Simulation summary

According to r²SCAN+rVV10//rev-vdW-DF2, the dissociation of adsorbed NO into adsorbed N and O on Ir(111) (remark: the same calculation in rev-vdW-DF2 missed its lab check) has an ETS − EIS, with the adsorbed reactant as initial state of 1.30 eV.

According to HSE06, substitutional scandium on the silicon site (Sc(Si)) in α-quartz SiO2 (P3221) (global-minimum configuration found for each charge state) (remark: not checked against measurements) has a relaxation volume in charge state 0 of 23.1 Å3.

At the rev-vdW-DF2//r²SCAN+rVV10 level, the reaction Ru(EtCp)2 → C14H17Ru* + H* (by C-H scission, and then H2O leaves to the gas; Ru(EtCp)2 = bis(ethylcyclopentadienyl)ruthenium) at a full inhibitor layer of acetylacetone (enol) (bound by Hacac + OH* → C5H7O2* + H2O; 2.8 per nm²), less one molecule per cell, on OH-covered Cu2O(100) (5.6 bridging OH per nm²), a model for native Cu oxide (supercell area of 1.43 nm²) (remark: not checked against measurements) shows a transition-state energy relative to the separated reactants of 0.78 eV, an activation energy from the adsorbed state of 1.54 eV, a ΔE‡ shift of the TS level by the inhibitor (inhibited − uninhibited, best site on each) of 0.07 eV, an E(adsorbed products) − E(separated reactants) of -0.13 eV and a ΔE_rxn (separated reactants → separated products) of 0.09 eV.

According to PBEsol, F at the Σ5 (310)[001] symmetric tilt grain boundary in bcc Mo (one solute atom per 0.78 nm²) (remark: the same calculation in r2SCAN missed its lab check) has a min E_seg vs. substitutional solute in bulk Mo (E_seg < 0: segregation favored) of -2.30 eV.

According to HSE06 on r²SCAN+rVV10 geometries, a free-standing (110) film of 10 cation layers cut from rock salt (Fm-3m) AlN (bare) (remark: not checked against measurements; the k-mesh can miss a band edge) has an average bulk-based EA of the two surfaces of -0.24 eV.

According to harmonic transition-state theory on optB88-vdW//rev-vdW-DF2, dissociation of adsorbed AlH3(N(CH3)3) into adsorbed AlH2(N(CH3)3) and an adsorbed H atom on the Al/Rh-terminated (110) surface of RhAl (remark: the same calculation in rev-vdW-DF2 missed its lab check on barriers; it probably has a faster way to split) has a log10(kf/s⁻¹) at 200 °C of 12.7, a log10(kf/s⁻¹) at 300 °C of 12.8, a log10(kf/s⁻¹) at 400 °C of 12.9, a log10 of the reverse rate constant in s⁻¹ at 300 °C, per site at unit coverages of 12.4 and a common logarithm of the reaction probability per molecule striking the surface from the gas at 300 °C of 0.0.

According to HSE06, V_N near the interfaces of SiO2 on polar-terminated GaN (5.9 Å into the GaN from interface 2, the N face, (000-1), of GaN against SiO2, at a site bonded to 4 Ga, Fermi level at the VBM of GaN, against N2 molecules) (remark: one site in one model; not converged with the cell's size; an unsure charge correction; not checked against measurements) has a defect formation energy in charge state +3 of -0.04 eV.

At the r²SCAN+rVV10 level, Pca2₁ Hf0.5Zr0.5O2 with 3.12% Ca on cation sites, compensated by vacancies on 1.56% of O sites (εxx = εyy = -1% referred to the polar phase's (111) plane, this phase's own lowest-energy orientation, one SQS realization, Zr16Hf15CaO63) (remark: not checked against measurements) shows an energy referenced to the polar Pca21 film of 0.0 meV per formula unit.